Simulation summary

Crystal, System, Method, Remark, Result
"disordered RuO2 layer on Ru(0001), with 3.8 OH per nm² (a model of ruthenium's native oxide)", "bis(ethylcyclopentadienyl)ruthenium adsorbed on a full inhibitor layer of acetic acid (bound by AcOH + OH* → C2H3O2* + H2O; 3.8 per nm²), less one molecule per cell,, in-plane cell area 1.57 nm², pressure of the gas 10 Pa", transition-state theory on r2SCAN+rVV10, not checked against measurements; a better pose may have been missed; one patch of a glass that a learned potential made; the reference layer relaxed to a lower form; with estimated vibrations, "log₁₀ of the equilibrium fractional surface coverage of the undissociated molecule at 250 °C, reactions excluded -5.6"
"H-covered Ru(0001) (1 ML, fcc sites)", "MoOCl4 adsorbed, in-plane cell area 1.01 nm², pressure of the gas 10 Pa", transition-state theory on optB88-vdW//r2SCAN+rVV10, not checked against measurements; another reaction may be faster; crowded by its periodic images; the adsorbed molecule is an ion, "log₁₀ of the equilibrium fractional surface coverage of the undissociated molecule at 250 °C, reactions excluded -3.8"
clean TiN (100) facet, "tricarbonyl(trimethylenemethane)ruthenium adsorbed on a full inhibitor layer of benzoic acid (bound by PhCOOH → C7H5O2* + ½ H2; 5.6 per nm²), less one molecule per cell,, in-plane cell area 1.78 nm², pressure of the gas 10 Pa", transition-state theory on rev-vdW-DF2//r2SCAN+rVV10, not checked against measurements; with estimated vibrations, "log₁₀ of the equilibrium fractional surface coverage of the undissociated molecule at 250 °C, reactions excluded -11.3"
amorphous SiO2 with 4.1 OH per nm², "bis(ethylcyclopentadienyl)ruthenium adsorbed on a full inhibitor layer of octylphosphonic acid (bound by OctPO3H2 + OH* → PC8H18O3* + H2O; 4.1 per nm²), less one molecule per cell,, 1.45 nm² cell, gas at 10 Pa", transition-state theory on optB88-vdW//r2SCAN+rVV10, not checked against measurements; one patch of a glass that a learned potential made; the reference layer relaxed to a lower form; the slab has a lower form; with estimated vibrations, "log₁₀ of the equilibrium fractional surface coverage of the undissociated molecule at 250 °C, reactions excluded -5.5"
GaN(0001) with 3/4 ML OH and 1/4 ML H2O on the top-layer Ga atoms, "MoF6 adsorbed, in-plane cell area 1.05 nm², pressure of the gas 10 Pa", transition-state theory on HSE06-D3(BJ)//r2SCAN+rVV10, not checked against measurements; includes a surface proton's move; the polar slab has an unscreened field; the slab has a lower form, "log₁₀ of the equilibrium fractional surface coverage of the undissociated molecule at 250 °C, reactions excluded -0.1"
non-crystalline HfO2 with 6.7 surface OH groups per square nanometer, "methoxo(methyl)bis(methylcyclopentadienyl)hafnium adsorbed on a full inhibitor layer of ethanol (bound by EtOH + OH* → C2H5O* + H2O; 5.9 per nm²), less one molecule per cell,, in-plane cell area 1.19 nm², pressure of the gas 10 Pa", transition-state theory on rev-vdW-DF2//r2SCAN+rVV10, not checked against measurements; one patch of a glass that a learned potential made; with estimated vibrations, "log₁₀ of the equilibrium fractional surface coverage of the undissociated molecule at 250 °C, reactions excluded -8.0"
amorphous Al2O3 with 7.2 × 10¹⁴ F atoms/cm², "(1-ethyl-1,4-cyclohexadiene)(ethylbenzene)ruthenium adsorbed, in-plane cell area 1.11 nm², pressure of the gas 10 Pa", transition-state theory on optB88-vdW//r2SCAN+rVV10, not checked against measurements; one patch of a glass that a learned potential made; the slab has a lower form, "log₁₀ of the equilibrium fractional surface coverage of the undissociated molecule at 250 °C, reactions excluded -0.4"
bare Cu(111), "HfCl4 adsorbed on a full inhibitor layer of 1,3-diisopropylimidazol-2-ylidene (bound by IiPr → IiPr*; 1.3 per nm²), less one molecule per cell,, 1.48 nm² cell, gas at 10 Pa", transition-state theory on rev-vdW-DF2//r2SCAN+rVV10, not checked against measurements; with estimated vibrations, "log₁₀ of the equilibrium fractional surface coverage of the undissociated molecule at 250 °C, reactions excluded -2.7"
"dimerized (100) face of Si0.5Ge0.5 (2×1 reconstruction, every dimer atom singly H-terminated)", "MoO2Cl2 adsorbed, in-plane cell area 1.22 nm², pressure of the gas 10 Pa", transition-state theory on rev-vdW-DF2//r2SCAN+rVV10, not checked against measurements; one random arrangement of the alloy, "log₁₀ of the equilibrium fractional surface coverage of the undissociated molecule at 250 °C, reactions excluded -9.7"
amorphous TiO2 with 4.1 OH·nm⁻² following the surface reaction O-H* + Ru(cymene)(chd) → O-Ru(cymene)(chd·H)*, "H2 adsorbed, in-plane cell area 1.46 nm², pressure of the gas 10 Pa", transition-state theory on r2SCAN+rVV10, not checked against measurements; one patch of a glass that a learned potential made, "log₁₀ of the equilibrium fractional surface coverage of the undissociated molecule at 250 °C, reactions excluded -7.9"
"Ge(100)-(2×1) with two H per dimer, one on each dimer atom", "(tert-butyl)phosphine adsorbed, in-plane cell area 1.28 nm², pressure of the gas 10 Pa", transition-state theory on optB88-vdW//r2SCAN+rVV10, not checked against measurements, "log₁₀ of the equilibrium fractional surface coverage of the undissociated molecule at 250 °C, reactions excluded -8.6"
"amorphous WO3 slab with a surface OH density of 4.1 per nm², modeling the native oxide on tungsten", "HfCl4 adsorbed on a full inhibitor layer of butylphosphonic acid (bound by BuPO3H2 + OH* → PC4H10O3* + H2O; 1.4 per nm²), in-plane cell area 1.46 nm², pressure of the gas 10 Pa", transition-state theory on r2SCAN+rVV10, "not checked against measurements; one patch of a glass that a learned potential made; the adsorbed precursor has a lower state, perhaps behind a barrier; with estimated vibrations", "log₁₀ of the equilibrium fractional surface coverage of the undissociated molecule at 250 °C, reactions excluded -2.3"
"bare NiSi(010), in the setting Pnma, whose b is the shortest axis", "bis(ethylcyclopentadienyl)ruthenium adsorbed on a full inhibitor layer of (dimethylamino)trimethylsilane (bound by SiMe3(NMe2) → SiC5H14N* + ½ H2; 0.9 per nm²), 1.13 nm² cell, gas at 10 Pa", transition-state theory on rev-vdW-DF2//r2SCAN+rVV10, not checked against measurements; the slab has a lower form; with estimated vibrations, "log₁₀ of the equilibrium fractional surface coverage of the undissociated molecule at 250 °C, reactions excluded -4.7"
bare (110) face of tungsten, "(tert-butylimido)tris(dimethylamido)tantalum adsorbed on a full inhibitor layer of butanethiol (bound by BuSH → C4H9S* + ½ H2; 6.1 per nm²), in-plane cell area 1.48 nm², pressure of the gas 10 Pa", transition-state theory on optB88-vdW//r2SCAN+rVV10, not checked against measurements; with estimated vibrations, "log₁₀ of the equilibrium fractional surface coverage of the undissociated molecule at 250 °C, reactions excluded -9.1"
a-MoO3 with 4.1 OH/nm² (Mo native oxide model), "MoO2Cl2 adsorbed on a full inhibitor layer of pyridine (bound by pyridine → C5H4N* + H*; 2.0 per nm²), less one molecule per cell,, in-plane cell area 1.46 nm², pressure of the gas 10 Pa", transition-state theory on r2SCAN+rVV10, not checked against measurements; a better pose may have been missed; its electronic state is in doubt; one patch of a glass that a learned potential made; with estimated vibrations, "log₁₀ of the equilibrium fractional surface coverage of the undissociated molecule at 400 °C, reactions excluded -5.3"
"NH2/NH-terminated amorphous Si3N4 (4.3 NH2/nm², 4.3 NH/nm²)", "tetrakis(dimethylamido)hafnium adsorbed on a full inhibitor layer of octylphosphonic acid (bound by OctPO3H2 + NH2* → PC8H18O3* + NH3; 4.3 per nm²), in-plane cell area 1.16 nm², pressure of the gas 10 Pa", transition-state theory on rev-vdW-DF2//r2SCAN+rVV10, not checked against measurements; one patch of a glass that a learned potential made; the slab has a lower form; with estimated vibrations, "log₁₀ of the equilibrium fractional surface coverage of the undissociated molecule at 250 °C, reactions excluded -11.1"